Simulation summary

At the r2SCAN with spin–orbit coupling level, NaCuZrS3 (space group Cmcm) (remark: The undoped crystal's own electrons and holes change the coefficient by 10 μV/K or more up to 10¹⁸ per cm³ at 600 K and up to 10¹⁹ at 900 K, and the second set's often at heavier doping and lower temperature too. Those values hang on the gap, and on giving electrons and holes the same relaxation time. r2SCAN usually makes a gap too narrow. HSE06 gives these bands a gap of 1.40 eV) shows a undoped Seebeck coefficient (900 K) of 3 μV/K.